Computed values

4H-SiC, Sc substituting for Si adjacent to Al substituting for Si, 4H polytype, charge -1, spin 1/2, on the hexagonal site of Si and the quasi-cubic site of Si, about Cs symmetry, nucleus: Si with 4 C at 1.83 to 1.88 Å, 1.83 Å from the atom with the most spin, mean of 2 alike
functional: HSE
remark: the isotropic part lacks core polarization
weakest principal silicon-29 hyperfine coupling: 29.2 MHz
middle principal silicon-29 HFC value by magnitude: 29.5 MHz
²⁹Si principal hyperfine coupling constant of largest magnitude: 30.7 MHz